Relaxed structures from a DFT study of randomly placed Cu atoms on Ir sites in Ir (Fm-3m); 12.0 per 100 lattice sites

They can include metastable forms, forms that only their symmetry keeps from distorting, and reference structures, such as a clean host or a free molecule. Many lattices were held, and may come from another functional. Learned potentials proposed many of the starting structures, and made any amorphous part.

A periodic cell (25 Cu and 183 Ir atoms), relaxed in PBEsol with the lattice free:
208
Lattice="3.809 -9.5289 9.5288 3.8077 -7.6291 -11.4398 13.3425 5.7249 0.003" pbc="T T T"
Ir 13.372 -3.799 -9.553
Ir 5.714 -7.616 -9.512
Cu 7.587 -5.694 -9.528
Ir 11.428 -5.704 -9.538
Ir 9.484 -3.823 -9.522
Ir 17.16 -3.798 -9.527
Ir 15.257 -1.89 -9.511
Cu 11.426 -3.797 -7.662
Cu 5.729 -9.518 -7.591
Ir 9.52 -9.518 -7.628
Ir 3.82 -7.63 -7.627
Ir 7.626 -7.599 -7.633
Ir 11.433 -7.599 -7.641
Ir 5.713 -5.752 -7.605
Ir 9.532 -5.705 -7.616
Ir 13.333 -5.712 -7.638
Ir 17.16 -5.716 -7.628
Ir 7.633 -3.817 -7.606
Ir 15.242 -3.801 -7.631
Ir 13.312 -1.921 -7.642
Ir 15.242 -0.017 -7.62
Cu 5.714 -11.403 -5.751
Ir 9.518 -11.45 -5.712
Ir 7.636 -9.549 -5.736
Ir 11.442 -9.533 -5.726
Cu 5.709 -7.638 -5.713
Ir 9.502 -7.64 -5.699
Ir 13.35 -7.618 -5.715
Ir 17.179 -7.617 -5.699
Ir 3.811 -5.702 -5.719
Ir 7.618 -5.728 -5.721
Ir 11.432 -5.729 -5.714
Ir 15.266 -5.715 -5.708
Ir 5.714 -3.813 -5.716
Ir 9.524 -3.794 -5.703
Ir 13.322 -3.811 -5.726
Ir 17.138 -3.801 -5.721
Ir 7.625 -1.891 -5.698
Ir 11.42 -1.89 -5.72
Ir 15.253 -1.894 -5.71
Ir 13.327 0 -5.714
Ir 9.535 -13.353 -3.789
Ir 7.603 -11.424 -3.822
Ir 11.446 -11.45 -3.806
Ir 15.263 -11.444 -3.787
Ir 5.729 -9.533 -3.821
Ir 9.507 -9.539 -3.809
Ir 13.341 -9.536 -3.814
Ir 17.173 -9.549 -3.822
Ir 3.809 -7.632 -3.822
Ir 7.595 -7.637 -3.816
Ir 11.437 -7.619 -3.816
Ir 15.25 -7.627 -3.81
Ir 19.065 -7.626 -3.811
Cu 5.707 -5.717 -3.822
Ir 9.514 -5.711 -3.804
Ir 13.34 -5.714 -3.814
Ir 17.155 -5.701 -3.82
Ir 3.802 -3.818 -3.797
Ir 7.625 -3.817 -3.808
Ir 11.405 -3.805 -3.814
Ir 15.245 -3.807 -3.813
Ir 5.723 -1.917 -3.819
Ir 9.499 -1.89 -3.803
Ir 13.318 -1.897 -3.811
Ir 7.622 0.02 -3.784
Ir 11.41 0.01 -3.806
Ir 15.254 0.023 -3.826
Ir 13.351 1.939 -3.812
Ir 9.52 -15.263 -1.917
Ir 7.615 -13.355 -1.905
Ir 11.441 -13.358 -1.914
Cu 15.261 -13.316 -1.876
Ir 5.703 -11.44 -1.932
Ir 9.508 -11.437 -1.908
Ir 13.342 -11.447 -1.909
Ir 17.166 -11.43 -1.905
Cu 7.619 -9.536 -1.898
Ir 11.409 -9.53 -1.917
Ir 15.269 -9.525 -1.919
Cu 19.05 -9.534 -1.892
Ir 5.717 -7.625 -1.925
Ir 9.51 -7.613 -1.916
Ir 13.347 -7.63 -1.904
Ir 17.158 -7.631 -1.914
Ir 3.837 -5.728 -1.901
Ir 7.62 -5.708 -1.924
Ir 11.434 -5.718 -1.907
Cu 15.245 -5.716 -1.909
Ir 1.928 -3.835 -1.917
Cu 5.749 -3.808 -1.935
Cu 9.496 -3.762 -1.89
Ir 13.324 -3.811 -1.908
Ir 17.146 -3.796 -1.909
Ir 3.831 -1.899 -1.896
Cu 7.626 -1.92 -1.874
Ir 11.443 -1.909 -1.912
Ir 15.254 -1.887 -1.911
Cu 9.502 -0.064 -1.888
Ir 5.736 -0.014 -1.93
Ir 13.316 0.009 -1.912
Ir 11.419 1.909 -1.913
Ir 13.313 3.827 -1.899
Ir 7.645 -15.243 -0.008
Cu 9.561 -13.362 0.009
Ir 7.623 -11.458 -0.022
Cu 15.238 -11.481 -0.022
Ir 11.445 -11.442 -0.001
Ir 5.707 -9.536 -0.008
Ir 9.519 -9.549 0.014
Ir 13.331 -9.548 0.008
Ir 17.148 -9.533 0.01
Cu 3.815 -7.628 0.002
Ir 7.613 -7.628 -0.01
Ir 11.433 -7.626 -0.004
Ir 15.234 -7.647 0.009
Ir 19.059 -7.615 0.003
Ir 5.716 -5.729 -0.036
Ir 9.525 -5.706 -0.004
Ir 13.342 -5.715 -0.002
Ir 17.137 -5.715 -0.006
Ir 3.815 -3.819 0
Ir 7.609 -3.817 0.005
Ir 11.437 -3.803 0.008
Ir 15.255 -3.799 -0.01
Ir 1.898 -1.899 0.009
Ir 5.735 -1.891 -0.002
Cu 9.503 -1.907 -0.048
Ir 13.329 -1.9 -0.004
Ir 3.828 0.01 -0.003
Ir 7.615 0.041 0.004
Ir 11.415 0.007 0.003
Ir 15.237 0.016 -0.001
Ir 5.729 1.933 0.018
Ir 9.534 1.904 -0.033
Ir 13.334 1.909 0
Cu 11.435 3.827 0.002
Ir 7.625 -13.349 1.899
Ir 9.518 -11.451 1.902
Ir 5.72 -11.44 1.897
Ir 13.347 -11.43 1.916
Ir 7.624 -9.537 1.908
Ir 11.438 -9.535 1.908
Ir 15.246 -9.547 1.895
Ir 5.716 -7.623 1.896
Ir 9.533 -7.631 1.915
Ir 13.337 -7.63 1.926
Ir 17.157 -7.626 1.904
Ir 3.816 -5.73 1.895
Ir 7.621 -5.722 1.893
Ir 11.425 -5.73 1.911
Ir 15.244 -5.717 1.9
Ir 1.911 -3.799 1.914
Ir 5.727 -3.8 1.884
Ir 9.524 -3.793 1.892
Ir 13.334 -3.812 1.918
Ir 17.144 -3.807 1.91
Ir 3.811 -1.894 1.905
Ir 7.63 -1.884 1.876
Ir 11.429 -1.903 1.906
Ir 15.249 -1.897 1.906
Ir 5.699 0.018 1.905
Ir 9.533 0.016 1.887
Ir 13.34 0.017 1.9
Ir 11.431 1.932 1.893
Ir 7.6 -11.456 3.818
Ir 5.706 -9.551 3.798
Ir 9.523 -9.54 3.821
Cu 13.339 -9.525 3.824
Ir 11.433 -7.652 3.842
Ir 3.811 -7.618 3.812
Ir 7.606 -7.617 3.806
Ir 15.241 -7.616 3.818
Cu 19.054 -7.622 3.8
Ir 5.728 -5.72 3.812
Ir 9.541 -5.714 3.799
Ir 13.332 -5.719 3.814
Ir 17.14 -5.715 3.824
Ir 3.825 -3.818 3.794
Ir 7.635 -3.823 3.797
Ir 11.433 -3.809 3.814
Ir 15.25 -3.809 3.798
Ir 9.537 -1.897 3.81
Ir 13.349 -1.901 3.81
Ir 11.438 0.02 3.81
Ir 15.246 0.014 3.804
Ir 5.713 -11.434 5.723
Ir 7.611 -9.526 5.718
Ir 5.713 -7.625 5.72
Cu 9.533 -7.597 5.701
Ir 13.308 -7.59 5.737
Ir 3.808 -5.723 5.719
Ir 7.639 -5.718 5.729
Cu 11.433 -5.706 5.734
Ir 15.219 -5.72 5.731
Ir 9.549 -3.823 5.72
Cu 13.329 -3.826 5.711
Cu 17.133 -3.809 5.716
Ir 11.456 -1.905 5.721
Ir 15.247 -1.88 5.727
Ir 5.706 -9.542 7.616
Ir 3.804 -7.644 7.627
Ir 7.639 -7.636 7.624
Ir 11.429 -7.632 7.619
Ir 9.546 -5.728 7.639
Ir 13.34 -5.704 7.621
Ir 15.23 -3.802 7.634
Ir 17.143 -3.803 9.521

A periodic cell (25 Cu and 183 Ir atoms), relaxed in PBEsol with the lattice free:
208
Lattice="3.8144 -7.631 -11.4428 -11.4353 3.8076 -7.6207 7.6314 11.4435 -3.8115" pbc="T T T"
Cu 0.005 7.625 -22.834
Ir -1.902 3.813 -20.973
Ir 0.029 5.689 -20.96
Ir -5.717 -1.911 -19.07
Ir -3.813 -0.025 -19.054
Ir -1.898 1.886 -19.065
Ir -3.812 3.815 -19.062
Ir -1.91 5.724 -19.066
Ir 1.925 5.711 -19.063
Ir 0.007 7.626 -19.084
Ir -0.006 3.818 -19.049
Ir -7.63 -1.914 -17.159
Ir -3.793 -1.922 -17.164
Ir -5.729 -0.011 -17.154
Ir -1.868 0.008 -17.155
Ir 3.804 1.901 -17.163
Ir -1.902 3.817 -17.162
Ir 5.728 3.813 -17.161
Ir -3.827 5.727 -17.161
Cu 3.836 5.721 -17.159
Ir -1.885 7.628 -17.173
Ir 0.012 9.53 -17.151
Ir -5.715 -3.82 -17.147
Cu 1.885 0.047 -17.125
Ir -3.786 1.885 -17.147
Cu 0.042 1.909 -17.12
Ir 1.933 3.831 -17.14
Ir 0.025 5.688 -17.139
Ir 1.926 7.606 -17.146
Ir -3.795 -3.823 -15.26
Ir 0.002 -3.819 -15.263
Ir -5.714 -1.907 -15.252
Ir -1.88 -1.898 -15.26
Ir 1.918 -1.884 -15.254
Ir -7.644 -0.003 -15.253
Ir -3.799 -0.01 -15.254
Ir 3.798 -0.021 -15.253
Ir -1.885 1.907 -15.257
Cu 1.874 1.91 -15.252
Ir 5.72 1.908 -15.254
Ir -3.806 3.808 -15.252
Cu 0.023 3.757 -15.263
Ir 3.786 3.796 -15.256
Ir 7.646 3.807 -15.251
Ir -1.893 5.716 -15.253
Ir -1.921 9.529 -15.267
Ir 0.03 -0.022 -15.215
Ir -5.71 1.9 -15.24
Ir 1.909 5.697 -15.229
Ir 5.703 5.704 -15.246
Ir -3.798 7.63 -15.244
Ir 0.014 7.608 -15.242
Ir 3.809 7.616 -15.233
Ir 1.919 9.52 -15.247
Ir -0.009 -5.717 -13.356
Ir -1.91 -3.82 -13.355
Ir 1.897 -3.816 -13.362
Ir 1.921 0.003 -13.36
Ir 5.731 0 -13.351
Ir 3.821 1.89 -13.372
Cu 9.568 3.802 -13.384
Ir -1.913 11.439 -13.353
Ir -3.788 -1.923 -13.34
Cu 0.017 -1.926 -13.338
Cu 3.815 -1.914 -13.347
Ir -5.715 -0.015 -13.338
Ir -1.876 -0.02 -13.331
Ir -7.618 1.907 -13.347
Ir -3.776 1.895 -13.337
Ir 0.01 1.902 -13.31
Ir 7.625 1.93 -13.345
Ir -5.712 3.808 -13.335
Ir -1.887 3.811 -13.339
Ir 1.911 3.807 -13.332
Ir 5.709 3.808 -13.348
Ir -3.806 5.723 -13.349
Ir 0.009 5.706 -13.336
Ir 3.817 5.718 -13.323
Ir 7.639 5.711 -13.347
Ir -5.718 7.64 -13.34
Ir -1.879 7.642 -13.332
Cu 1.928 7.636 -13.322
Ir 5.719 7.625 -13.337
Ir -3.811 9.537 -13.349
Ir 0.019 9.533 -13.341
Ir 1.902 -5.72 -11.453
Ir 3.805 0.002 -11.457
Ir 1.911 5.713 -11.457
Ir 9.5 5.729 -11.452
Ir -3.815 11.444 -11.458
Ir -0.006 -3.831 -11.422
Ir 3.812 -3.823 -11.438
Ir -1.897 -1.926 -11.442
Ir 1.922 -1.899 -11.444
Ir 5.722 -1.913 -11.447
Ir -7.64 -0.003 -11.435
Ir -3.8 0.005 -11.441
Ir 0.022 -0.011 -11.448
Ir -9.544 1.9 -11.445
Ir -5.706 1.891 -11.432
Ir -1.872 1.91 -11.425
Cu 1.891 1.901 -11.429
Ir 5.71 1.922 -11.437
Ir -7.634 3.804 -11.434
Ir -3.802 3.808 -11.422
Ir 0.01 3.811 -11.424
Ir 3.807 3.8 -11.447
Ir 7.635 3.85 -11.446
Ir -5.734 5.706 -11.447
Ir -1.87 5.703 -11.43
Cu 5.746 5.736 -11.439
Ir -3.798 7.613 -11.432
Ir 0.019 7.613 -11.438
Ir 3.847 7.617 -11.415
Cu 7.612 7.619 -11.437
Ir -5.72 9.549 -11.447
Ir -1.901 9.528 -11.437
Ir 1.93 9.545 -11.427
Ir 0.009 11.44 -11.442
Ir -1.905 13.341 -11.441
Ir 0.003 -1.879 -9.555
Ir 1.905 3.826 -9.562
Ir 3.789 5.727 -9.554
Ir 1.894 -3.802 -9.536
Ir -3.796 -1.906 -9.529
Ir 3.798 -1.895 -9.544
Ir -5.717 -0.017 -9.527
Ir -1.905 -0.006 -9.534
Ir 1.914 0.024 -9.532
Ir 5.723 0 -9.537
Ir -7.618 1.911 -9.522
Cu -3.791 1.895 -9.516
Cu -0.001 1.921 -9.519
Ir 3.786 1.894 -9.541
Ir -9.542 3.821 -9.538
Ir -5.71 3.8 -9.519
Ir -1.93 3.794 -9.503
Ir 5.709 3.833 -9.545
Ir -7.641 5.698 -9.529
Ir -3.786 5.705 -9.523
Cu 0.018 5.698 -9.507
Ir 7.619 5.742 -9.526
Ir -5.707 7.623 -9.537
Ir -1.871 7.631 -9.521
Cu 1.872 7.586 -9.533
Ir 5.716 7.616 -9.523
Ir -7.621 9.517 -9.528
Ir -3.795 9.537 -9.51
Ir 0.013 9.523 -9.523
Ir 3.815 9.532 -9.513
Ir -1.899 11.434 -9.531
Ir 1.917 11.427 -9.531
Ir 0.025 13.36 -9.535
Cu 0.014 3.804 -7.68
Ir 3.812 7.633 -7.663
Ir -1.902 -1.91 -7.611
Ir 1.911 -1.889 -7.613
Ir -3.794 -0.004 -7.631
Ir 0.001 0.004 -7.603
Cu 3.825 0 -7.627
Ir -5.718 1.91 -7.625
Ir -1.893 1.921 -7.602
Ir 1.913 1.908 -7.646
Ir 5.71 1.911 -7.621
Cu -7.637 3.812 -7.625
Ir -3.806 3.816 -7.62
Ir 3.804 3.805 -7.644
Ir -5.71 5.725 -7.634
Ir -1.87 5.72 -7.609
Ir 1.914 5.704 -7.614
Ir 5.715 5.722 -7.64
Ir -3.788 7.614 -7.631
Ir -0.01 7.613 -7.604
Cu 7.589 7.67 -7.619
Ir -1.917 9.529 -7.588
Ir 1.915 9.529 -7.626
Cu 5.741 9.492 -7.598
Ir 0.002 11.437 -7.607
Ir 3.839 11.439 -7.628
Cu 5.725 7.657 -5.775
Ir 1.907 -3.813 -5.732
Ir -0.005 -1.903 -5.733
Ir -1.921 -0.024 -5.697
Ir 1.914 0.008 -5.723
Cu -3.806 1.903 -5.728
Ir -0.015 1.917 -5.733
Ir 3.785 1.909 -5.722
Ir -5.711 3.806 -5.727
Ir -1.898 3.82 -5.722
Ir 1.891 3.811 -5.721
Ir -3.808 5.718 -5.716
Ir -0.012 5.7 -5.737
Ir 3.816 5.714 -5.712
Ir 1.915 7.613 -5.74
Ir 3.8 9.547 -5.718
Ir 7.638 9.567 -5.695
Ir 5.74 11.415 -5.706
Ir 0.004 -0.025 -3.814
Ir -5.702 1.891 -3.831
Ir -1.903 1.898 -3.814
Cu 1.885 1.903 -3.828
Ir 0.006 3.809 -3.802
Ir 3.804 3.805 -3.812
Ir 1.92 5.723 -3.806
Ir 3.827 7.643 -3.829
Ir 5.743 9.527 -3.828
Ir -0.007 1.898 -1.9
Ir 1.899 3.799 -1.915

A periodic cell (25 Cu and 183 Ir atoms), relaxed in PBEsol with the lattice free:
208
Lattice="0.0084 11.4433 -7.6272 0.0027 -7.6225 -11.431 -15.246 -0.0061 0.0077" pbc="T T T"
Cu -15.231 1.932 -17.192
Ir -13.312 3.807 -17.152
Ir -5.696 3.803 -17.168
Ir -1.895 3.813 -17.162
Ir -11.427 1.91 -17.136
Ir -7.629 1.918 -17.139
Ir -3.8 1.908 -17.149
Ir -9.536 3.827 -17.146
Ir -7.642 -0.003 -15.254
Ir -5.719 1.922 -15.256
Ir -1.906 1.92 -15.251
Ir -15.227 3.806 -15.263
Ir -7.615 3.844 -15.256
Ir -3.808 3.826 -15.259
Ir -13.319 5.719 -15.256
Ir -5.707 5.716 -15.269
Ir -1.885 5.72 -15.278
Ir -15.224 -0.004 -15.242
Ir -11.415 -0.009 -15.25
Ir -3.813 -0.009 -15.246
Ir -13.314 1.92 -15.246
Ir -9.5 1.917 -15.236
Ir -11.409 3.826 -15.249
Ir -9.52 5.734 -15.238
Ir 0.001 1.903 -13.357
Ir -13.303 -3.831 -13.345
Ir -9.554 -3.807 -13.343
Ir -5.717 -3.796 -13.342
Ir -1.902 -3.804 -13.313
Ir -15.226 -1.908 -13.322
Cu -11.43 -1.915 -13.31
Ir -7.636 -1.892 -13.342
Ir -3.8 -1.899 -13.332
Ir -13.315 0.017 -13.345
Ir -9.515 0.005 -13.342
Ir -5.728 0.006 -13.349
Ir -1.909 0.017 -13.348
Ir -11.397 1.904 -13.348
Cu -7.612 1.919 -13.327
Ir -3.827 1.911 -13.343
Ir -13.319 3.816 -13.341
Ir -9.505 3.802 -13.321
Ir -5.709 3.824 -13.331
Ir -1.893 3.826 -13.346
Ir -15.225 5.728 -13.334
Ir -11.391 5.728 -13.349
Cu -7.632 5.733 -13.348
Ir -3.817 5.723 -13.344
Ir -9.488 7.639 -13.315
Cu -9.504 5.726 -11.457
Ir -7.644 7.646 -11.464
Cu -0.001 -7.603 -11.413
Cu -13.331 -5.715 -11.413
Ir -9.538 -5.712 -11.442
Ir -5.718 -5.718 -11.44
Cu -1.854 -5.724 -11.427
Ir -15.197 -3.839 -11.446
Cu -11.434 -3.827 -11.408
Cu -7.629 -3.816 -11.415
Ir -3.829 -3.816 -11.424
Ir -13.347 -1.942 -11.433
Ir -9.522 -1.923 -11.446
Ir -5.713 -1.908 -11.418
Cu -1.892 -1.912 -11.431
Ir -15.219 0.008 -11.43
Ir -11.422 -0.028 -11.433
Ir -7.63 -0.038 -11.42
Ir -3.828 -0.004 -11.434
Ir -13.322 1.903 -11.418
Ir -9.528 1.916 -11.429
Ir -5.724 1.907 -11.429
Ir -1.906 1.89 -11.427
Ir -15.23 3.825 -11.409
Ir -11.424 3.812 -11.426
Ir -7.631 3.803 -11.418
Ir -3.817 3.821 -11.43
Ir -13.308 5.73 -11.414
Ir -5.747 5.729 -11.437
Ir -1.9 5.733 -11.438
Ir -15.216 7.636 -11.406
Ir -11.427 7.638 -11.417
Ir -3.82 7.632 -11.434
Cu -11.456 -5.698 -9.562
Ir -7.623 5.716 -9.556
Ir -15.213 -5.737 -9.498
Ir -7.641 -5.744 -9.51
Ir -3.821 -5.723 -9.542
Ir -13.337 -3.804 -9.506
Ir -9.525 -3.84 -9.518
Ir -5.718 -3.815 -9.52
Ir -1.899 -3.817 -9.535
Ir -15.234 -1.922 -9.531
Ir -11.406 -1.929 -9.541
Ir -7.635 -1.885 -9.516
Ir -3.813 -1.905 -9.537
Ir -13.331 -0.012 -9.52
Ir -9.525 -0.02 -9.527
Ir -5.712 -0.002 -9.516
Ir -1.905 -0.005 -9.524
Ir -15.238 1.903 -9.502
Ir -11.412 1.904 -9.527
Cu -7.605 1.889 -9.495
Ir -3.819 1.908 -9.522
Ir -13.333 3.811 -9.521
Ir -9.514 3.801 -9.526
Ir -5.72 3.819 -9.524
Ir -1.897 3.812 -9.529
Ir -15.231 5.725 -9.519
Ir -11.409 5.708 -9.534
Ir -3.816 5.711 -9.531
Ir -13.304 7.619 -9.499
Ir -9.527 7.626 -9.519
Ir -5.734 7.64 -9.535
Ir -1.909 7.623 -9.529
Ir -11.416 9.538 -9.532
Ir -7.606 9.54 -9.546
Ir -3.823 9.538 -9.529
Ir 0.001 9.528 -9.507
Ir -9.527 9.538 -7.653
Ir -15.241 -3.814 -7.623
Ir -11.393 -3.812 -7.627
Cu -7.619 -3.806 -7.602
Ir -3.825 -3.812 -7.634
Ir -13.327 -1.909 -7.609
Ir -9.524 -1.91 -7.602
Ir -5.71 -1.895 -7.635
Ir -1.898 -1.903 -7.643
Ir -11.424 0.004 -7.603
Ir -7.622 -0.033 -7.585
Ir -3.823 0.008 -7.607
Ir 0.005 0.017 -7.597
Ir -13.32 1.91 -7.606
Ir -9.516 1.907 -7.589
Cu -5.734 1.911 -7.644
Ir -1.914 1.896 -7.625
Cu -15.221 3.837 -7.608
Ir -11.443 3.822 -7.614
Ir -7.617 3.825 -7.616
Ir -3.793 3.815 -7.613
Cu -13.359 5.685 -7.603
Ir -9.535 5.722 -7.631
Ir -5.719 5.726 -7.622
Ir -1.889 5.717 -7.616
Ir -11.431 7.617 -7.61
Ir -3.796 7.627 -7.625
Ir 0.002 7.63 -7.62
Ir -7.623 7.651 -7.632
Cu -5.713 9.544 -7.628
Ir -1.933 9.547 -7.636
Ir -13.299 9.553 -7.641
Ir -13.307 -3.809 -5.707
Ir -5.717 -3.827 -5.737
Ir -1.916 -3.807 -5.724
Ir -11.402 -1.91 -5.706
Cu -7.628 -1.917 -5.711
Ir -3.844 -1.916 -5.716
Ir -0.002 -1.915 -5.701
Ir -13.33 -0.017 -5.707
Ir -9.534 0.016 -5.705
Ir -5.732 0.003 -5.701
Ir -1.912 -0.01 -5.702
Ir -15.229 1.921 -5.722
Ir -11.414 1.905 -5.703
Ir -7.597 1.88 -5.736
Ir -3.814 1.908 -5.707
Ir -13.316 3.787 -5.677
Ir -9.534 3.832 -5.715
Ir -5.722 3.807 -5.704
Ir -1.902 3.795 -5.715
Ir -15.234 5.723 -5.693
Ir -11.442 5.731 -5.714
Ir -7.622 5.729 -5.713
Ir -3.812 5.729 -5.723
Ir -13.336 7.631 -5.718
Cu -9.523 7.638 -5.726
Ir -5.732 7.637 -5.723
Ir -1.899 7.624 -5.706
Ir -13.322 -1.887 -3.778
Cu -9.493 -1.873 -3.82
Ir -5.739 -1.913 -3.804
Ir -1.906 -1.899 -3.794
Cu -15.217 0.009 -3.813
Ir -11.451 0.001 -3.781
Cu -7.665 -0.003 -3.83
Ir -3.821 -0.006 -3.799
Cu -13.335 1.869 -3.797
Cu -9.513 1.867 -3.806
Ir -5.736 1.902 -3.802
Ir -1.885 1.91 -3.781
Ir -15.23 3.779 -3.791
Ir -11.426 3.81 -3.777
Ir -7.643 3.807 -3.795
Ir -3.809 3.804 -3.805
Ir -13.328 5.7 -3.81
Ir -9.552 5.718 -3.815
Ir -5.715 5.71 -3.814
Ir -1.902 5.701 -3.8
Ir -13.368 0.02 -1.883
Ir -9.524 -0.003 -1.901
Ir -5.748 0.011 -1.923
Ir -1.883 0.008 -1.907
Ir -15.232 1.876 -1.913
Ir -11.431 1.934 -1.876
Ir -7.653 1.923 -1.9
Ir -3.804 1.913 -1.896
Ir -11.447 0.012 -0.019
Ir -7.631 0.015 -0.018
Ir -3.786 0.005 -0.022
